First-principles data

ClLiO2 (Cmcm), at a pressure of 1 GPa by HSE06+D3 → lowest optical phonon at the zone centre (negative if imaginary) 48.89 cm⁻¹
MgO2Pb (Pnma), at a pressure of 8 GPa by r2SCAN meta-GGA → lowest optical phonon at the zone centre (negative if imaginary) 51.66 cm⁻¹, mean electronic relative permittivity 5.845, long-wavelength refractive index (mean over directions) 2.418